DFT results

Ba2BiTaO6 in P4/mmm
functional: r²SCAN
volume per atom: 15.9 Å³ per atom